Computed values

We ran r2SCAN meta-GGA on CoScSn in P$\bar{6}$2m, #189 and found that its plasma frequency is 1.85 eV, its r.m.s. Fermi speed is 2.49 ×10⁵ m/s, its ρ$_{0}$ × λ is 39.9 ×10⁻¹⁶ Ω m², its plasma frequency along the direction where it is lowest is 1.33 eV, its maximum plasma frequency is 2.61 eV and its ρ$_{0λ}$ along the best axis is 22.0 ×10⁻¹⁶ Ω m².
When Mg$_{8}$Pd$_{2}$Ru in Immm, #71 is calculated with r2SCAN meta-GGA, the plasma frequency is 4.59 eV, the r.m.s. Fermi speed is 5.97 ×10⁵ m/s, the ρ$_{0}$ × λ is 15.0 ×10⁻¹⁶ Ω m², the plasma frequency along the direction where it is lowest is 3.62 eV, the maximum plasma frequency is 5.15 eV and the ρ$_{0λ}$ along the best axis is 11.4 ×10⁻¹⁶ Ω m².
When Cu2ZnAsS4 in I-42m is calculated with r2SCAN meta-GGA, the plasma frequency is 1.98 eV, the r.m.s. Fermi speed is 2.82 ×10⁵ m/s, the ρ$_{0}$ × λ is 35.9 ×10⁻¹⁶ Ω m², the plasma frequency along the direction where it is lowest is 1.40 eV, the maximum plasma frequency is 2.21 eV and the ρ$_{0λ}$ along the best axis is 29.6 ×10⁻¹⁶ Ω m².
We ran r2SCAN meta-GGA on Ba$_{2}$InMg$_{4}$Si$_{3}$ in P$\bar{4}$m2, #115 and found that its plasma frequency is 3.51 eV, its r.m.s. Fermi speed is 6.38 ×10⁵ m/s, its ρ$_{0}$ × λ is 31.9 ×10⁻¹⁶ Ω m², its plasma frequency along the direction where it is lowest is 0.77 eV, its maximum plasma frequency is 4.27 eV and its ρ$_{0λ}$ along the best axis is 22.4 ×10⁻¹⁶ Ω m².
When Mg$_{2}$PtZn in Cmcm, #63 is calculated with r2SCAN meta-GGA, the plasma frequency is 5.28 eV, the r.m.s. Fermi speed is 7.28 ×10⁵ m/s, the ρ$_{0}$ × λ is 13.7 ×10⁻¹⁶ Ω m², the plasma frequency along the direction where it is lowest is 4.90 eV, the maximum plasma frequency is 5.60 eV and the ρ$_{0λ}$ along the best axis is 12.2 ×10⁻¹⁶ Ω m².
We ran r2SCAN meta-GGA on BaS$_{2}$SeV in Amm2, #38 and found that its plasma frequency is 1.50 eV, its r.m.s. Fermi speed is 2.15 ×10⁵ m/s, its ρ$_{0}$ × λ is 52.0 ×10⁻¹⁶ Ω m², its plasma frequency along the direction where it is lowest is 0.60 eV, its maximum plasma frequency is 2.17 eV and its ρ$_{0λ}$ along the best axis is 24.9 ×10⁻¹⁶ Ω m².
When CrCu$_{2}$Pd$_{3}$ in Cmmm, #65 is calculated with r2SCAN meta-GGA, the plasma frequency is 2.91 eV, the r.m.s. Fermi speed is 2.92 ×10⁵ m/s, the ρ$_{0}$ × λ is 20.1 ×10⁻¹⁶ Ω m², the plasma frequency along the direction where it is lowest is 2.78 eV, the maximum plasma frequency is 3.02 eV and the ρ$_{0λ}$ along the best axis is 19.4 ×10⁻¹⁶ Ω m².
When ScVFe in Imma is calculated with r2SCAN meta-GGA, the plasma frequency is 2.81 eV, the r.m.s. Fermi speed is 3.11 ×10⁵ m/s, the ρ$_{0}$ × λ is 21.2 ×10⁻¹⁶ Ω m², the plasma frequency along the direction where it is lowest is 2.59 eV, the maximum plasma frequency is 2.93 eV and the ρ$_{0λ}$ along the best axis is 18.9 ×10⁻¹⁶ Ω m².
We ran r2SCAN meta-GGA on CuZnP in P3m1 and found that its plasma frequency is 3.90 eV, its r.m.s. Fermi speed is 7.27 ×10⁵ m/s, its ρ$_{0}$ × λ is 23.6 ×10⁻¹⁶ Ω m², its plasma frequency along the direction where it is lowest is 2.96 eV, its maximum plasma frequency is 4.30 eV and its ρ$_{0λ}$ along the best axis is 19.6 ×10⁻¹⁶ Ω m².
We ran r2SCAN meta-GGA on Ba$_{3}$Na$_{2}$Pd in Cmmm, #65 and found that its plasma frequency is 2.74 eV, its r.m.s. Fermi speed is 4.73 ×10⁵ m/s, its ρ$_{0}$ × λ is 32.5 ×10⁻¹⁶ Ω m², its plasma frequency along the direction where it is lowest is 2.22 eV, its maximum plasma frequency is 3.01 eV and its ρ$_{0λ}$ along the best axis is 28.1 ×10⁻¹⁶ Ω m².
When In$_{2}$OSc$_{4}$ in I4/mmm, #139 is calculated with r2SCAN meta-GGA, the plasma frequency is 1.17 eV, the r.m.s. Fermi speed is 2.47 ×10⁵ m/s, the ρ$_{0}$ × λ is 96.1 ×10⁻¹⁶ Ω m², the plasma frequency along the direction where it is lowest is 1.10 eV, the maximum plasma frequency is 1.21 eV and the ρ$_{0λ}$ along the best axis is 86.1 ×10⁻¹⁶ Ω m².
We ran r²SCAN+rVV10 on In$_{3}$Se$_{8}$Sn$_{3}$ in R$\bar{3}$m, #166 and found that its plasma frequency is 2.25 eV, its r.m.s. Fermi speed is 3.30 ×10⁵ m/s, its ρ$_{0}$ × λ is 35.8 ×10⁻¹⁶ Ω m², its plasma frequency along the direction where it is lowest is 2.01 eV, its maximum plasma frequency is 2.68 eV and its ρ$_{0λ}$ along the best axis is 26.8 ×10⁻¹⁶ Ω m².
When V2WMn3 in P4/mmm is calculated with r2SCAN meta-GGA, the plasma frequency is 4.69 eV, the r.m.s. Fermi speed is 4.02 ×10⁵ m/s, the ρ$_{0}$ × λ is 9.81 ×10⁻¹⁶ Ω m², the plasma frequency along the direction where it is lowest is 4.31 eV, the maximum plasma frequency is 4.87 eV and the ρ$_{0λ}$ along the best axis is 9.06 ×10⁻¹⁶ Ω m².
We ran r2SCAN meta-GGA on Al$_{3}$CuGe$_{2}$Tb$_{3}$ in P$\bar{6}$2m, #189 and found that its plasma frequency is 3.47 eV, its r.m.s. Fermi speed is 4.92 ×10⁵ m/s, its ρ$_{0}$ × λ is 20.8 ×10⁻¹⁶ Ω m², its plasma frequency along the direction where it is lowest is 2.96 eV, its maximum plasma frequency is 3.70 eV and its ρ$_{0λ}$ along the best axis is 18.3 ×10⁻¹⁶ Ω m².
When Al$_{4}$Nb$_{3}$Ti$_{2}$ in C2/m, #12 is calculated with r2SCAN meta-GGA, the plasma frequency is 2.93 eV, the r.m.s. Fermi speed is 3.23 ×10⁵ m/s, the ρ$_{0}$ × λ is 20.2 ×10⁻¹⁶ Ω m², the plasma frequency along the direction where it is lowest is 2.47 eV, the maximum plasma frequency is 3.36 eV and the ρ$_{0λ}$ along the best axis is 15.9 ×10⁻¹⁶ Ω m².
When Y2Mg3Au2 in C2/m is calculated with r2SCAN meta-GGA, the plasma frequency is 3.93 eV, the r.m.s. Fermi speed is 5.34 ×10⁵ m/s, the ρ$_{0}$ × λ is 18.3 ×10⁻¹⁶ Ω m², the plasma frequency along the direction where it is lowest is 2.33 eV, the maximum plasma frequency is 4.89 eV and the ρ$_{0λ}$ along the best axis is 13.1 ×10⁻¹⁶ Ω m².